Simulation summary

1. Mn₃CoNi₄ [P4/mmm], ε_biax = +1.5% in the (001) plane: DFT-PBEsol out-of-plane strain normal to (001) -1.315 %
2. Mg₂Mo₄NiRh₅ [I4/mmm], ε_biax = +2% in the (001) plane: DFT (r2SCAN) out-of-plane strain normal to (001) -2.199 %